Calculated properties

an O vacancy with added F near the interface of monoclinic HfO2(001) on amorphous SiO2 (6.2 Å into the amorphous SiO2 from interface 1) was studied in HSE06 (remark: one site in one model; this method missed its lab check), where its ε(+1/-1) − E_VBM (monoclinic HfO2) equals 4.44 eV.